First-principles data

At the r2SCAN+rVV10 level, 3-atom Mn nucleus on an Ir(111) substrate (most stable isomer lying flat on the surface) shows a minimum Mn-Mn interatomic distance in the cluster of 2.84 Å, a shortest bond length to surface Ir of 2.52 Å, a net Bader charge of the cluster of 1.94 e, a net Hirshfeld spin moment of the cluster of 4.5 μ_B and an adhesion energy from a single-point free-cluster reference at the supported geometry (positive if bound) of 9.99 eV. According to r2SCAN+rVV10, an adsorbed Mn3 cluster on an α-cristobalite SiO2(101) slab with areal densities of 2.4 nm⁻² for OSi(CH3)3 and 2.4 nm⁻² for OH (most stable structure that is 3D or stands on the surface) (remark: may include a change of the surface itself; an atom lies within the surface; its magnetic state differs between methods) has a minimum Mn-Mn interatomic distance in the cluster of 2.72 Å, a shortest bond length to surface O of 2.22 Å, a net Bader charge of the cluster of 0.34 e, a net Hirshfeld spin moment of the cluster of 14.8 μ_B and an adhesion energy from a single-point free-cluster reference at the supported geometry (positive if bound) of 0.90 eV.